Simulation summary

DFT-r2SCAN gives the 119Sn Mössbauer spectrum of CrSn2V3(PO4)6 (P1) a mean isomer shift against CaSnO3 or SnO2 of 4.02 mm/s.
DFT-r2SCAN gives the 119Sn nuclear gamma resonance (NGR) spectrum of Sn4Pt3 (C2/m) a mean isomer shift against CaSnO3 or SnO2 of 1.96 mm/s.
r²SCAN+rVV10 gives the 119Sn Mössbauer spectrum of PdSn4P2 (P2/m) a mean isomer shift against CaSnO3 or SnO2 of 2.21 mm/s.
DFT-r2SCAN predicts that the 119Sn nuclear gamma resonance (NGR) spectrum of Sn2Au3Sr (C2/m) has a mean isomer shift against CaSnO3 or SnO2 of 2.12 mm/s.
DFT-r2SCAN predicts that the 119Sn nuclear gamma resonance (NGR) spectrum of SnRbCs2F6 (R-3m) has a mean isomer shift against CaSnO3 or SnO2 of 2.09 mm/s.
DFT-r2SCAN predicts that the 119Sn Mössbauer spectrum of La2Ir3PtSn4 (P-4m2) has a mean isomer shift against CaSnO3 or SnO2 of 1.54 mm/s.
r²SCAN+rVV10 predicts that the 119Sn nuclear gamma resonance (NGR) spectrum of SnK3Cl6 (R-3) has a mean isomer shift against CaSnO3 or SnO2 of 2.51 mm/s.
r²SCAN+rVV10 gives the 119Sn nuclear gamma resonance (NGR) spectrum of BiSn4Sb3 (Pm-3m) a mean isomer shift against CaSnO3 or SnO2 of 2.54 mm/s.
DFT-r2SCAN gives the 119Sn Mössbauer spectrum of Sr2Pd3Sn5 (Ibam) a mean isomer shift against CaSnO3 or SnO2 of 2.00 mm/s.
DFT-r2SCAN gives the 119Sn nuclear gamma resonance (NGR) spectrum of Sn6RuCe3 (Cmcm) a mean isomer shift against CaSnO3 or SnO2 of 2.08 mm/s.
DFT-r2SCAN gives the 119Sn nuclear gamma resonance (NGR) spectrum of Sn5GaIn (P4/mmm) a mean isomer shift against CaSnO3 or SnO2 of 2.87 mm/s.
DFT-r2SCAN gives the 119Sn nuclear gamma resonance (NGR) spectrum of Sn2RhMgLa (P4/nmm) a mean isomer shift against CaSnO3 or SnO2 of 1.73 mm/s.
DFT-r2SCAN gives the 119Sn Mössbauer spectrum of La4RhSn2 (P21/m) a mean isomer shift against CaSnO3 or SnO2 of 1.88 mm/s.
DFT-r2SCAN predicts that the 119Sn nuclear gamma resonance (NGR) spectrum of Sn3Ni8Mn5 (R-3m) has a mean isomer shift against CaSnO3 or SnO2 of 1.27 mm/s.
DFT-r2SCAN gives the 119Sn nuclear gamma resonance (NGR) spectrum of Sn3InNb10Ta2 (Pmmm) a mean isomer shift against CaSnO3 or SnO2 of 1.37 mm/s.
DFT-r2SCAN gives the 119Sn nuclear gamma resonance (NGR) spectrum of Sn8Co7 (P2/m) a mean isomer shift against CaSnO3 or SnO2 of 1.84 mm/s.
r²SCAN+rVV10 predicts that the 119Sn nuclear gamma resonance (NGR) spectrum of Sn3Se2S (P-3m1) has a mean isomer shift against CaSnO3 or SnO2 of 3.71 mm/s.
DFT-r2SCAN gives the 119Sn nuclear gamma resonance (NGR) spectrum of Sn3Rh4Ca2Sb (P-4m2) a mean isomer shift against CaSnO3 or SnO2 of 1.69 mm/s.
DFT-r2SCAN predicts that the 119Sn Mössbauer spectrum of La2Cu4AuSn3 (P-4m2) has a mean isomer shift against CaSnO3 or SnO2 of 1.75 mm/s.
DFT-r2SCAN gives the 119Sn nuclear gamma resonance (NGR) spectrum of Sn2AuLa (P21/m) a mean isomer shift against CaSnO3 or SnO2 of 2.04 mm/s.
DFT-r2SCAN predicts that the 119Sn nuclear gamma resonance (NGR) spectrum of Sn3AuCa4 (Pmm2) has a mean isomer shift against CaSnO3 or SnO2 of 1.98 mm/s.
DFT-r2SCAN predicts that the 119Sn nuclear gamma resonance (NGR) spectrum of Sn3InSr3 (C2/m) has a mean isomer shift against CaSnO3 or SnO2 of 2.07 mm/s.
DFT-r2SCAN gives the 119Sn nuclear gamma resonance (NGR) spectrum of Sn4Ba (I4/mmm) a mean isomer shift against CaSnO3 or SnO2 of 2.33 mm/s.
DFT-r2SCAN predicts that the 119Sn Mössbauer spectrum of Ba2Pd3CuSn4 (P-4m2) has a mean isomer shift against CaSnO3 or SnO2 of 1.96 mm/s.
DFT-r2SCAN predicts that the 119Sn nuclear gamma resonance (NGR) spectrum of Sn2CuNiLa (P4/nmm) has a mean isomer shift against CaSnO3 or SnO2 of 1.80 mm/s.
DFT-r2SCAN gives the 119Sn nuclear gamma resonance (NGR) spectrum of Sn2PtNiLa (P21/m) a mean isomer shift against CaSnO3 or SnO2 of 1.65 mm/s.
DFT-r2SCAN gives the 119Sn nuclear gamma resonance (NGR) spectrum of skutterudite Ir2Sn3Se3 a mean isomer shift against CaSnO3 or SnO2 of 2.11 mm/s.
r²SCAN+rVV10 predicts that the 119Sn nuclear gamma resonance (NGR) spectrum of Sn5CsCl11 (C2/m) has a mean isomer shift against CaSnO3 or SnO2 of 4.12 mm/s.
DFT-r2SCAN predicts that the 119Sn nuclear gamma resonance (NGR) spectrum of Sn4AuMg3Ba2 (P-4m2) has a mean isomer shift against CaSnO3 or SnO2 of 2.06 mm/s.
DFT-r2SCAN gives the 119Sn nuclear gamma resonance (NGR) spectrum of Sn4Pd3RhBa2 (P-4m2) a mean isomer shift against CaSnO3 or SnO2 of 1.93 mm/s.
r²SCAN+rVV10 predicts that the 119Sn nuclear gamma resonance (NGR) spectrum of Sn4SbP2 (R-3m) has a mean isomer shift against CaSnO3 or SnO2 of 2.72 mm/s.
DFT-r2SCAN predicts that the 119Sn Mössbauer spectrum of Sc4Zr2Sn3N3 (C2/c) has a mean isomer shift against CaSnO3 or SnO2 of 2.10 mm/s.